Simulation summary

Fe on Si's site at the Si core of the basal 90° Shockley partial in SiC (P63mc) (4H polytype, Burgers vector 1/3⟨1-100⟩, line along ⟨11-20⟩, glide plane (0001), core structure: glide set, with the double-period reconstruction, one defect per 12.3 Å of line) was studied in DFT (r2SCAN) (remark: not checked against measurements), where its (+1/0) transition level above the bulk valence band maximum for the defect at the dislocation core equals 0.76 eV, its (0/-1) transition level above the bulk valence band maximum for the defect at the dislocation core equals 1.57 eV, its bulk defect level (+1/0) above Ev equals 0.52 eV and its bulk defect level (0/-1) above Ev equals 0.84 eV.